The reaction AlI* + 2 F* → AlF2I(g) at the added Al atom (originally bonded to 5 F) on alpha-AlF3 (01-12) slab with one surplus AlF3 formula unit on the surface (A = 1.92 nm² per surface cell) was studied in r2SCAN+rVV10 (remark: not checked against measurements), where its energy to desorb the etch product equals 3.33 eV.
A defect pair of the Si vacancy and an interstitial H atom (V_Si–H_i) in zinc-blende SiGe (ordered alloy, near-C3v defect with charge q = -1 and electron spin S = 1) was studied in PBEsol on HSE06 geometries, where its sum of Ge atomic spin populations equals 1.17 electrons, its sum of H atomic spin populations equals 0.05 electrons and its sum of Si atomic spin populations equals 0.78 electrons.
Within HISS, the O-site N dopant in amorphous InGaZnO (In/Ga/Zn = 1/3/2) (O site, d(Ga–O) = 1.87, 1.87, 1.88 Å in the defect-free cell, EF = E_CBM, chemical potentials from ½N2 and ½O2) (remark: a learned potential made the glass; not checked against measurements, and a related check on crystals missed; one site in one model) is found to have a formation energy in charge state +1 of 6.99 eV and a formation energy in charge state -1 of 3.24 eV.
The etch step (*N)2(*NH)Zr(NH2) + HF(g) → (*N)2(*NH)ZrF + NH3(g) (HF replacing NH2; Zr in place of the reacting Si atom; the site also has a dative bond to *NH) on β-Si3N4(0001) surface with 6.0 NH2 groups and 6.0 NH groups per nm² (1.50 nm² slab model) was studied in r2SCAN+rVV10 (remark: not checked against measurements), where its overall reaction energy (isolated reactants to isolated products) equals -1.42 eV, its energy of the adsorbed products relative to the separated reactants equals -1.88 eV and its E_des of the gaseous product equals 0.46 eV.
Within HSE06 band edges on the r2SCAN+rVV10 line-up, tetragonal (P4mm) PbTiO3(001) sandwiched between short-circuited Pt(001) electrodes (25 cation planes thick, ending in PbO, fcc Pt strained to fit the film, abrupt single-domain model) (remark: this method missed its lab check) is found to have a conduction-band offset from the electrode Fermi level (P away from the interface) of 1.73 eV, a conduction-band offset from the electrode Fermi level (P toward the interface) of 1.38 eV, a hole barrier Φh at the interface with negative bound polarization charge of 1.21 eV and a φBp at the interface where P points from the film into the electrode of 1.55 eV.
Cl on C's site in C (Fd-3m) (charge +1, spin 1, about C2v symmetry, nucleus: C with 4 C at 1.52 to 1.55 Å, 2.25 Å from the atom with the most spin, mean of 4 alike) was studied in r2SCAN on HSE06 geometries, where its Voronoi spin population of the atom equals 0.028 electrons.
the transformation of CH3C(O)OOH plus SiH2F(SiH3) into CH3COOH plus SiH2F(OSiH3) under aqueous conditions (1 M undissociated species in pure water, implicit solvent only) was studied in DLPNO-CCSD(T)/CBS//B3LYP-D4 plus ωB97M-V/SMD solvation (remark: checked against only a few measurements), where its ΔG_rxn at 25 °C equals -546.9 kJ mol⁻¹.
Within RPBE on rescaled rev-vdW-DF2 geometries, C replacing one Si atom at a depth of 3.5 Å in Ni-terminated δ-Ni2Si(100) (axes chosen so that b < a < c) (remark: the same calculation in rev-vdW-DF2 missed its lab check on pure metals; the clean slab may be magnetic) is found to have a ΔE_sub for C replacing Si, with μ(C) = E(CH4, gas) − 2 E(H2, gas) and μ(Si) = E(solid Si) per atom of 4.52 eV.
Cleavage fracture along a (10-10) sheet of N_i defects in AlN (P63mc) (hexagonal wurtzite, 1.62 nitrogen atoms per square nanometer, equivalent to 1 in 4 planar primitive cells, uncharged cell, parted where the atomic planes lie 1.79 Å apart, aluminum and nitrogen topmost on both new surfaces) was studied in r²SCAN, where its unrelaxed cleavage energy at full separation equals 5.999 J/m².
Within r2SCAN + defect scattering theory, off-center C on Pt's site in Pt2Al3 (P-3m1) (remark: not checked against measurements) is found to have an average residual resistivity per at.% over crystal directions, dilute limit of 52.9 μΩ cm per at.%, an a-axis residual resistivity per atomic percent in the dilute limit of 37.5 μΩ cm per at.% and a Δρ0,c per at.% in the dilute limit of 83.6 μΩ cm per at.%.
The reaction [C2H4O]H* + MoO2Cl2 → [C2H4O]MoO2Cl* + HCl at a full inhibitor layer of ethanol (bound by EtOH → C2H5O* + ½ H2; 4.2 per nm²) on bare platinum(111) (slab cell with a surface area of 1.67 nm²) was studied in r2SCAN+rVV10 (remark: not checked against measurements; the reference layer relaxed to a lower form; the separated products may be too high), where its overall reaction energy, separated reactants to separated products equals -0.37 eV.
the reaction RhCl(PF3)2(g) + 2 O3(g) → Rh(s) + 2 POF3(g) + 1/2 Cl2(g) + 2 O2(g) was studied in ωB97M-V with measured sublimation enthalpies (remark: this method missed its lab check), where its enthalpy of reaction at 298 K equals -9.24 eV.
a vacuum-separated ZrO2 (011) slab containing 6 cation planes and constructed from the non-centrosymmetric orthorhombic structure (space group Pca2_1) (polar axis along c, 1×2 supercell, 1 O²⁻ transferred from the negative to the positive surface per 76 Å²) was studied in r2SCAN+rVV10 (remark: not checked against measurements), where its average Bader charge per cation in cation layer 1 from the P+ surface equals 2.60 e, its average Bader charge per cation in cation layer 2 from the P+ surface equals 2.66 e, its average Bader charge per cation in cation layer 3 from the P+ surface equals 2.68 e, its average Bader charge per cation in cation layer 4 from the P+ surface equals 2.67 e, its average Bader charge per cation in cation layer 5 from the P+ surface equals 2.67 e and its average Bader charge per cation in cation layer 6 from the P+ surface equals 2.60 e.
perovskite SrTiO3 with 1 Ge for Ti in 8 formula units (stress-free, space group R-3, pseudocubic axes a ≤ b ≤ c, single domain at 0 K and fixed strain) was studied in r2SCAN+rVV10 with PBEsol's Born charges and ε∞ (remark: this method missed its lab check; a very soft mode makes the permittivity uncertain along one axis; functionals disagree over twofold along one direction; functionals disagree on whether it's polar; its symmetry isn't settled; omits the quantum motion that keeps real SrTiO3 non-polar), where its minimum eigenvalue of the total (electronic + ionic) dielectric tensor equals 482, its intermediate principal static relative permittivity equals 482 and its ε_static (largest eigenvalue) equals 540.
Hf0.5Zr0.5O2 + 3.12 at.% Ca (cation basis), orthorhombic Pbca, antipolar, with 1.56% of O sites empty to balance the dopant charge (coherent with the (111) plane of the polar phase at +2% biaxial strain, in its own most stable orientation, one SQS supercell (Zr16Hf15CaO63)) was studied in HSE06 on r2SCAN+rVV10 geometries (remark: not checked against measurements), where its energy relative to the polar orthorhombic Pca2_1 film equals 0.5 meV per formula unit.
A defect pair of O-site C and the O vacancy (CO–VO) in HfZrO4 (Pc) (polar orthorhombic phase, Hf and Zr in alternate (001) planes, charge +1, spin 1/2, on the O site with 2 Hf and 2 Zr at a mean 2.19 Å and the O site with 2 Hf and 2 Zr at a mean 2.19 Å, about C1 symmetry, nucleus: O with 2 Hf at 2.03 to 2.21 Å and 1 Zr at 2.11 Å, 2.53 Å from the atom with the most spin) was studied in PBEsol on HSE06 geometries (remark: this charge is never the stable one), where its isotropic hyperfine interaction with the oxygen-17 nucleus equals -33.0 MHz, its anisotropic ¹⁷O hyperfine coupling constant b (A∥ = a + 2b) equals -13.2 MHz, its nuclear quadrupole coupling constant of ¹⁷O equals 1.69 MHz and its Voronoi spin population of the atom equals 0.088 electrons.
Within r2SCAN+rVV10, an MFM capacitor at V = 0 (film: Pca21 Hf0.5Zr0.5O2 (001), both electrodes: W (110)) (8 cation planes thick, ordered alloy, bcc W strained to fit the film, abrupt single-domain model, polarization counted from cubic fluorite, with 1/6 O added for each outermost cation at its top interface, polarized away from the top interface, planes counted from the interface that the polarization points away from) (remark: not checked against measurements) is found to have an out-of-plane polar off-centering of cations relative to anions in cation plane 2 of 0.30 angstrom, an out-of-plane polar off-centering of cations relative to anions in cation plane 3 of 0.31 angstrom, an out-of-plane polar off-centering of cations relative to anions in cation plane 4 of 0.31 angstrom, an out-of-plane polar off-centering of cations relative to anions in cation plane 5 of 0.31 angstrom, an out-of-plane polar off-centering of cations relative to anions in cation plane 6 of 0.32 angstrom and an out-of-plane polar off-centering of cations relative to anions in cation plane 7 of 0.32 angstrom.
adsorbed Ta cluster of size n = 3 on Co(0001) (lowest-energy flat-lying configuration) was studied in RPBE, where its d_min(Ta-Ta) in the cluster equals 2.84 angstrom, its shortest distance to a surface Co atom equals 2.35 angstrom, its Σq_Bader over the cluster atoms equals 1.53 e, its ms of the cluster (Hirshfeld, net) equals 0.3 μ_B and its adhesion energy from a single-point free-cluster reference at the supported geometry (positive if bound) equals 10.87 eV.
CCHCCO adsorbed on Ru(10-11) was studied in RPBE//rev-vdW-DF2 (remark: the same calculation in rev-vdW-DF2 missed its lab check), where its ΔEf (vs. CH4(g), H2O(g), H2(g)) equals 5.62 eV.
A Cl atom (bonded to Hf, and to Mo of the surface; one of 3 alike) of intact adsorbed HfCl4 on clean (110) surface of molybdenum (surface coverage 0.89 nm⁻²) was studied in r2SCAN ΔSCF on r2SCAN+rVV10 geometries (remark: its lab check passed, but had no case like this), where its Cl 2p3/2 binding energy (referenced to the Fermi level, calibrated to one measured line) equals 199.07 eV.
Within HSE06 (relaxed in HSE06), interstitial hydrogen in amorphous InGaZnO4 quenched at 3 K/ps (number of atoms: 168, sample index: 5, Fermi level: CBM, reference: ½H2) (remark: a learned potential made the glass; the activation energy is too high, to judge by measurements; the highest saddle's energy is only estimated) is found to have a formation plus migration energy for long-range diffusion, from the lowest-energy site, charge state +1 of 0.36 eV.
Within ωB97X-D3(BJ), gaseous IrHCl2⁻ (doublet, anion of: dichlorohydridoiridium) is found to have a r(Ir-H) of 1.529 angstrom, a center-to-ligand Ir-Cl separation of 2.286 angstrom, a Cl–Ir–Cl interatomic angle of 173 degrees and a Cl–Ir–H angle of 94 degrees.
Within r2SCAN+rVV10, a gain peak (mostly the symmetric B-H stretch of BH2 bonded to two Si) in the infrared difference spectrum (after less before, reacting groups only, field normal to the surface, 20 cm-1 line width) of the step B2H6(g) → BH3* + BH3(g) (at the two atoms of one dimer (bare Si and bare Si)) on otherwise H-terminated Si(001)-2×1 (A_cell = 2.4 nm²) (remark: the product may have lower forms) is found to have a harmonic vibrational frequency of 2513 cm⁻¹.
Within r2SCAN+rVV10, antipolar o-HfO2 (Pbca) with Si substituted at 6.25% of the cation sites (coherent with the (001) plane of the polar phase at -2% biaxial strain, in its own most stable orientation, one SQS supercell (Hf30Si2O64)) (remark: not checked against measurements) is found to have an energy relative to the polar orthorhombic Pca2_1 film of -7.5 meV per formula unit.
Within LDA, wurtzite GaN with 29.2% Sc on the cation sublattice (zero stress, one Ga34Sc14N48 special quasirandom structure (SQS)) (remark: the same calculation in r2SCAN+rVV10 missed its lab check) is found to have a basal-plane high-frequency permittivity ε∞,11, 3 ∥ c of 6.10 and an ε∞,∥ of 6.28.
Sr3Ag2 (R-3) (r2SCAN structure) was studied in HSE06 + Boltzmann transport with a constant mean free path (remark: the same calculation in r2SCAN missed its lab check), where its apparent carrier density 1/(e·abs(⟨RH⟩)) at 295 K equals 3.85 ×10²² cm⁻³ and its Hall mobility at 295 K divided by the mean free path in nm equals 0.547 cm² V⁻¹ s⁻¹.
Ca2Pd2Cd (Immm) (r2SCAN structure, axes a < b < c) was studied in LAK, where its Sharvin conductance per unit area through the (001) plane equals 0.411 ×10¹⁵ S/m², its Sharvin conductance per unit area through the (100) plane equals 0.592 ×10¹⁵ S/m², its Sharvin conductance per unit area through the (010) plane equals 0.505 ×10¹⁵ S/m², its Sharvin conductance per unit area through the (110) plane equals 0.581 ×10¹⁵ S/m², its Sharvin conductance per unit area through the (101) plane equals 0.594 ×10¹⁵ S/m² and its Sharvin conductance per unit area through the (011) plane equals 0.492 ×10¹⁵ S/m².
the gas-phase ion-pair formation e⁻ + SiMe3(NCO) → SiMe3⁺ + NCO⁻ + e⁻ was studied in PBE0-D3(BJ)//ωB97X-D3(BJ) (remark: not checked against measurements), where its thermodynamic energy threshold E_thr at 0 K equals 8.06 eV.
Within ωB97M-V/C-PCM//B3LYP-D4, the aqueous cleavage of the Sn-O bond of Sn(CH3)(OH)2-OSn(OH)2CH3 (a cluster model of a tin-oxo resist) by oxalic acid (3 additional explicit H₂O, etchant at 1 mol L⁻¹, path starting with binding of the new group at the metal center) (remark: this method missed its lab check; the metal has fewer neighbors than in many solids, so may react far more easily than its film; the metal may hold too few waters; ωB97M-V's barriers on metals are below measured ones; forms with a further bridge, which can be much lower, were left out) is found to have an overall free-energy barrier ΔG‡ (25 °C, largest climb from the reactants or any earlier minimum) of 34.9 kJ mol⁻¹ and a log10 of the per-bond transition state theory rate in s⁻¹ at 25 °C in 1 M etchant of 6.7.
The band of the Hf-O stretch of OH bonded to Hf (mixed with the motion of the slab's own bonds; the highest in wavenumber of 3 such; one mode per cell) at the reacting site before the step Hf-O-H* + SiCl4 → Hf-O-SiCl3* + HCl (earlier: HfCl4 binds at O-H and loses Cl as HCl, then H2O replaces the grafted group's Cl with OH, releasing HCl (three times)) on OH-terminated α-cristobalite SiO2(101) with 4.9 single Si-OH groups per nm² (A_cell = 1.6 nm²) was studied in rev-vdW-DF2 (remark: not checked against measurements; less sure, as it couples to atoms that were held), where its IR intensity per cell with the field normal to the surface equals 90 km/mol.
the aqueous equilibrium [SbF(OH)2(H2O)] ⇌ [SbF(OH)3]⁻ + H⁺ was studied in PBE0-D3(BJ)/SMD//B3LYP-D4 with 12 explicit outer waters (remark: the same calculation in ωB97M-V/SMD missed its lab check; the method's mean absolute error on like measurements is 2.2 log units), where its −log₁₀ Ka (T = 25 °C) equals 5.8.
Within PBE0-D3(BJ)//ωB97X-D3(BJ), the gas-phase electron-impact dissociative ionization e + SeF2 → SeF⁺ + F + 2e (remark: not checked against measurements) is found to have a thermodynamic energy threshold E_thr at 0 K of 13.24 eV.